formula & symmetry & system & method & V/N [Å3/atom] \\
\hline
Ba2ZrPbO6 & P4/mmm, no. 123 & - & SevenNet-0 (machine-learned potential) & 15.9 \\
ZrTiN2 & P2/m, no. 10 & -1.2% uniaxial strain along [001] & DFT-PBEsol & 10.5 \\
GeSi11 & Cm & - & DFT-PBEsol & 20.3 \\
CuBiAsCl & R3m, no. 160 & at 1 GPa & MACE-MPA-0+D3(BJ) (machine-learned potential) & 25.5 \\